First-principles data

| formula | space group | case | method | result |
|---|---|---|---|---|
| Ga2Al3N3P2 | No. 160 | under 5 GPa | DFT-PBEsol | density of states within about 0.2 eV of the Fermi level 0.115 states/eV per atom |
| LaNiAl4Ge2 | R-3m | +1% biaxial strain in the (0001) plane | AM05 | density of states within about 0.2 eV of the Fermi level 0.245 states/eV per atom |
| Os6AlSi | No. 123 | - | hybrid DFT (HSE06) | density of states within about 0.2 eV of the Fermi level 1.116 states/eV per atom |
| Ti2MoB6 | No. 191 | - | DFT-PBEsol | density of states within about 0.2 eV of the Fermi level 0.332 states/eV per atom; shear modulus (Hill average) 244.5 GPa; Young's modulus (Hill average) 571.4 GPa; elastic constant C11 659.0 GPa; elastic constant C12 106.0 GPa; elastic constant C13 151.0 GPa |